DFT results

V3Sc on amorphous Al2O3 was studied in r2SCAN meta-GGA (remark: a learned potential made the glass), where its vacuum work function of the electrode cleaved from the insulator equals 3.109 eV and its unrelaxed work of separation equals 3.672 J/m^2.

Within r2SCAN meta-GGA, a-Al2O3 with a crystalline Ti3Mo metal gate, with 7 interfacial O atoms per nm² (remark: a learned potential made the glass) is found to have a vacuum work function of the electrode cleaved from the insulator of 4.104 eV and an unrelaxed work of separation of 2.164 J/m^2.

Within r2SCAN meta-GGA, a-ZrO2 with a crystalline Re3Ti metal gate, with 4.5 interfacial O atoms per nm² (remark: a learned potential made the glass) is found to have a vacuum work function of the electrode cleaved from the insulator of 5.239 eV and an unrelaxed work of separation of 3.478 J/m^2.

a-Al2O3 with a crystalline W3VC4 metal gate was studied in r2SCAN meta-GGA (remark: a learned potential made the glass), where its vacuum work function of the electrode cleaved from the insulator equals 4.180 eV and its unrelaxed work of separation equals 0.970 J/m^2.

a-ZrO2 with a crystalline HfTaN2 metal gate, with 2 interfacial O atoms per nm² was studied in r2SCAN meta-GGA (remark: a learned potential made the glass), where its vacuum work function of the electrode cleaved from the insulator equals 4.798 eV and its unrelaxed work of separation equals 4.595 J/m^2.

crystalline MoZrC2 on amorphous HfO2 with 7 O/nm² between them was studied in r2SCAN meta-GGA (remark: a learned potential made the glass), where its vacuum work function of the electrode cleaved from the insulator equals 5.308 eV.

a-HfO2 with a CoSi metal gate was studied in r2SCAN meta-GGA (remark: a learned potential made the glass), where its vacuum work function of the electrode cleaved from the insulator equals 4.564 eV and its unrelaxed work of separation equals 1.492 J/m^2.

a-ZrO2 with a crystalline HfN metal gate, with 2 interfacial O atoms per nm² was studied in r2SCAN meta-GGA (remark: a learned potential made the glass), where its vacuum work function of the electrode cleaved from the insulator equals 4.851 eV and its unrelaxed work of separation equals 4.882 J/m^2.